Formula & Space group & Method & Remark & E$_{form}$ [eV per atom] \\
\hline
Ti$_{4}$Hf$_{3}$C$_{3}$N$_{4}$ & I4mm & DFT (PBEsol) & - & -1.47 \\
AgCu$_{7}$ & P4/mmm & HSE06 hybrid DFT & doubtful: it includes the strain energy of another functional's geometry & 0.05 \\
MgGa$_{2}$HfO$_{6}$ & R3 & WC & doubtful: it includes the strain energy of another functional's geometry & -2.52 \\
TiNbC$_{2}$ & P4/mmm & rev-vdW-DF2 & doubtful: it includes the strain energy of another functional's geometry & -0.83 \\
Pb$_{2}$TiSnO$_{6}$ & P4/mmm & SevenNet-l3i5+D3(BJ) (machine-learned potential) & - & -1.90 \\
Co$_{4}$Cu$_{3}$NiP$_{4}$ & I-42m & DFT (PBEsol) & - & -0.30 \\
Hf$_{4}$Zr$_{4}$Ir$_{4}$CoNi$_{3}$ & P-43m & DFT (PBEsol) & - & -0.63 \\
Cu$_{8}$LiZn$_{5}$ & C2/m & HSE06 hybrid DFT & doubtful: it includes the strain energy of another functional's geometry & -0.09 \\
K$_{2}$AuI$_{5}$ & C2/m & DFT-LDA & doubtful: it includes the strain energy of another functional's geometry & -1.06 \\
Sn3Ge3SeS3Te2 & Cm & SG4 & doubtful: it includes the strain energy of another functional's geometry & -0.27 \\
La$_{2}$PdAl$_{2}$ & C2/m & r²SCAN+SOC & doubtful: it includes the strain energy of another functional's geometry & -0.63 \\
FrNa2AsS4 & I-42m & HSE06 hybrid DFT & - & -0.89 \\
cubic Rb$_{3}$Bi & - & HSE06 hybrid DFT & - & -0.36 \\
Zn$_{3}$Al$_{5}$ & R-3m & r²SCAN+D3(BJ) & doubtful: it includes the strain energy of another functional's geometry & 0.04 \\
Ti$_{2}$Fe$_{3}$Sb$_{2}$ & R3m & DFT (PBEsol) & - & -0.46 \\
YBiO$_{4}$ & C2/c & r²SCAN+D3(BJ) & - & -2.26 \\